First-principles data

Formula; Space group; System; Theory; Remark; Result
elemental ruthenium; P63/mmc, no. 194; Ag substituting for Ru at the (10-12) coherent twin boundary; DFT-r2SCAN; "not checked against measurements; the reference site may not be converged"; "segregation energy E_seg at the fault-plane site with the smaller atomic volume, negative if segregation is favourable 0.119 eV; E_seg at the most stable site near the fault, negative for binding -0.525 eV"
SiH4 adsorbed on α-cristobalite SiO2(101) with 4.9 Cl per nm²; -; coverage 0.61 per nm², intact; RPA+rSE@PBEsol//r2SCAN+rVV10; not checked against measurements; E_ad (negative values indicate attraction to the surface) -0.21 eV